Simulation summary

Within r2SCAN+U, Mg₃WO₅ in P1̄, triclinic (no spin) is found to have a D_calc of 5.86 g cm⁻³.